Crystal	Space group	Method	Formation energy per atom [eV atom⁻¹]	measured
MoO$_{5}$V	#129	DFT (PBE)	-2.15	-
K$_{2}$NiO$_{3}$	#15	DFT (r2SCAN)	-1.26	-
TaGe2	I4/mmm	DFT (r2SCAN)	-0.15	-
Ca$_{2}$Ge$_{2}$Mn	#63	DFT (PBE)	-0.49	-
C$_{2}$CuFeN$_{2}$	#160	DFT (r2SCAN)	0.46	-
OSc$_{3}$Sn	#221	DFT (PBE)	-1.50	-
Cs$_{2}$FeO$_{5}$P	#9	r²SCAN+U	-2.27	-
Fe$_{2}$O$_{3}$	#156	r²SCAN+U	-1.62	Fe2O3 (haematite, R-3c): formation enthalpy = -824.2 kJ/mol, or -1.708 eV/atom (298.15 K)
P$_{4}$Pd$_{3}$Rh$_{5}$	#215	DFT (r2SCAN)	-0.70	-
BaBiCsO$_{6}$Po	#216	hybrid DFT (HSE06)	-1.36	-
AsCl$_{6}$Cs$_{2}$Tl	#225	r²SCAN+rVV10	-1.57	-
Ca$_{2}$CoNi$_{3}$	#166	DFT (PBE)	-0.10	-
BaCdOS	#63	DFT (r2SCAN)	-1.84	-
C$_{5}$Cr$_{2}$V$_{5}$	#12	DFT (r2SCAN)	-0.44	-
Cu$_{5}$GdIn	#62	DFT (r2SCAN)	-0.23	-
Cm$_{2}$Mo$_{3}$Si$_{4}$	#14	DFT (r2SCAN)	-0.58	-
La$_{3}$Se$_{3}$Sn	#5	r²SCAN+rVV10	-1.96	-
As$_{4}$MgRh$_{6}$	#187	DFT (r2SCAN)	-0.46	-
AuPt$_{2}$SiU$_{2}$	#63	DFT (PBE)	-0.48	-
Cr$_{2}$O$_{6}$Os	#136	r²SCAN+U	-1.86	-
AgMgO$_{4}$V	#148	DFT (r2SCAN)	-2.20	-
CaMo$_{2}$O$_{7}$	#36	r²SCAN+U	-2.22	-
MnS$_{2}$	#205	DFT (PBE)	-0.45	MnS2 (hauerite, Pa-3): formation enthalpy = -223.8 kJ/mol (298 K)
Sr2CuO2(CO3)	P-421m	DFT (r2SCAN)	-2.20	-